Simulation summary

r2SCAN+rVV10 predicts that a substrate-free ZrO₂ film with a thickness of 3 cation layers, cut parallel to the (001) plane of the polar Pca21 crystal (polar axis [001], coverage of 2 H₂O per 27 Å² on each face, with 1 H⁺ per 27 Å² shifted from the positive face to the negative face) (remark: not checked against measurements) has a mean QTAIM charge of the cations in cation plane 1 from the surface at the positive end of the polarization of 2.69 e, a mean QTAIM charge of the cations in cation plane 2 from the surface at the positive end of the polarization of 2.68 e and a mean QTAIM charge of the cations in cation plane 3 from the surface at the positive end of the polarization of 2.69 e. r2SCAN+rVV10 predicts that a freestanding Hf₀.₅Zr₀.₅O₂ membrane with (-101) faces and 4 cation layers, derived from the monoclinic P21/c polymorph (Hf planes alternating with Zr planes, no capping or adsorbates) (remark: not checked against measurements; the film left that phase as it relaxed, and what it became depends on the search) has an avg. cation Bader charge, cation layer no. 1 from surface, avg. of both faces of 2.60 e and an avg. cation Bader charge, cation layer no. 2 from surface, avg. of both faces of 2.65 e. r2SCAN+rVV10 predicts that a free-standing (001) film of 6 cation layers cut from polar orthorhombic (Pca21) HfO2 (polar axis c, with 1 × (3 O replaced by 2 N) on each face per 26 Å² cell, faces named by its polarization as cut) (remark: not checked against measurements; the film left that phase as it relaxed, and what it became depends on the search) has a mean QTAIM charge of the cations in cation plane 1 from the surface at the positive end of the polarization of 2.46 e, a mean QTAIM charge of the cations in cation plane 2 from the surface at the positive end of the polarization of 2.56 e, a mean QTAIM charge of the cations in cation plane 3 from the surface at the positive end of the polarization of 2.66 e, a mean QTAIM charge of the cations in cation plane 4 from the surface at the positive end of the polarization of 2.65 e, a mean QTAIM charge of the cations in cation plane 5 from the surface at the positive end of the polarization of 2.53 e and a mean QTAIM charge of the cations in cation plane 6 from the surface at the positive end of the polarization of 2.43 e.